Simulation summary

At the PBEsol0 level, Rb4SnO4 in P-1 (+3% uniaxial strain parallel to [100]) shows a theoretical band-gap energy of 4.32 eV.

At the DFT (LDA) level, In2AlAs2Sb in Imm2 (+1.2% uniaxial strain along [001]) shows a theoretical band-gap energy of 0.00 eV.